First-principles data

We ran PBEsol on Ca<sub>4</sub>InZn [P4/mmm] and found that its formation energy is -0.25 eV/atom. We ran SevenNet-l3i5 (machine-learned potential) on Al<sub>4</sub>Ni<sub>3</sub>Pt [Cmmm] (remark: doubtful: it relaxed to a cell whose proportions differ from the given one's by over 8%) and found that its formation energy is -0.73 eV/atom. We ran LDA on Nb3Rh [Pm-3n] (remark: doubtful: it includes the strain energy of another functional's geometry) and found that its formation energy is -0.26 eV/atom. We ran PET-MAD-S 1.6 (machine-learned potential) on Ag<sub>2</sub>GeMgSe<sub>4</sub> [I-4] and found that its formation energy is -0.55 eV/atom. We ran SevenNet-l3i5 (machine-learned potential) on Au<sub>2</sub>Cl<sub>6</sub>Zr [P-3m1] (remark: doubtful: it relaxed to a cell whose proportions differ from the given one's by over 8%) and found that its formation energy is -0.95 eV/atom. We ran HSE06 on F<sub>6</sub>TiZn [Fm-3m] and found that its formation energy is -3.21 eV/atom. When SrAgCuZn [R3m] is calculated with r2SCAN, the formation energy is -0.17 eV/atom. We ran r2SCAN on CdGaPt<sub>2</sub> [P4/mmm] and found that its formation energy is -0.53 eV/atom. We ran r2SCAN+rVV10 on Br<sub>2</sub>I<sub>2</sub>PbZn [C2/m] and found that its formation energy is -1.03 eV/atom. We ran LDA on Al<sub>2</sub>GaInP<sub>2</sub>Sb<sub>2</sub> [Pm] and found that its formation energy is -0.27 eV/atom. When Hf<sub>4</sub>NO [Cmmm] is calculated with mBEEF (remark: doubtful: it includes the strain energy of another functional's geometry), the formation energy is -1.53 eV/atom. We ran LDA on InAl4As2P3 [R3m] and found that its formation energy is -0.48 eV/atom.